Formula & Symmetry & Case & Theory & Remark & Result \\
\hline
orthorhombic CaHf$_2$O$_6$Pb & Imm2 & silver at the calcium position, 1 in every 4 substituted & DFT-HSE06 & - & theoretical widest gap near the Fermi level 4.011 eV; theoretical gap between filled and empty levels 0.100 eV; largest spin moment on one atom 0.128 μB \\
VIr3 & Pm-3m & (311) surface, 3.4 Å film & DFT (LDA) & - & density of states within about 0.2 eV of the Fermi level 1.459 states/eV per atom \\
hexagonal P$_2$RuSc$_6$(10-10) & P-62m & 12.4 Å thick film & DFT-r2SCAN & - & mean distance to the nearest neighbour 2.688 Å; distance between the film's outermost nuclei 10.88 Å; shortest distance between two atoms 2.600 Å \\
tetragonal Pd$_3$TiZn$_2$ & P4/mmm & neutral titanium vacancy, 24-atom host supercell & DFT-r2SCAN & - & density of states within about 0.4 eV of the Fermi level 0.469 states/eV per atom; spin polarisation near the Fermi level 10.40 %; net spin moment of the cell 2.009 μB; largest spin moment on one atom 0.642 μB \\
orthorhombic Co$_2$Si$_2$Yb & Fmmm & - & DFT-PBEsol & - & theoretical band gap 0.0 eV \\
cubic Cl$_6$Cs$_2$Ru(110) & Fm-3m & 14.3 Å thick film & DFT-HSE06 & - & theoretical band gap 1.5 eV \\
cubic CaSiSr & F-43m & - & MACE-MPA-0 (machine-learned potential) & - & longitudinal speed of sound in a polycrystal 4.899 km/s; transverse speed of sound in a polycrystal 2.913 km/s; elastic Debye temperature 300.9 K \\
LaPt2Zn4 & P42/mnm & - & WC & doubtful: it includes the strain energy of another functional's geometry & formation energy -0.6 eV per atom \\